Calculated properties

When one Hf atom on free-standing monolayer 1H-WS2 with two neighbouring S vacancies in the upper face (where it lands from above, in a periodic sheet of 79 atoms) is calculated with r2SCAN+rVV10, the ε_HOMO relative to E_vac on the atom's side is -5.33 eV and the energy of the lowest unoccupied state referenced to the atom-side vacuum level is -4.21 eV. We ran r2SCAN+rVV10 on one Zn atom on a free-standing octahedral (1T) PtSe₂ monolayer missing one Se atom from its upper face (where the adatom comes to rest from above, 2D periodic sheet model with 47 atoms) and found that its ε_HOMO relative to E_vac on the atom's side is -5.33 eV and its energy of the lowest unoccupied state referenced to the atom-side vacuum level is -4.78 eV.